Simulation summary

With r2SCAN meta-GGA, we obtain for NbN2 (C2/m) a density of 6.60 g/cm³, a cohesive energy of 6.16 eV/atom and a states at Fermi level of 0.041 per eV per atom.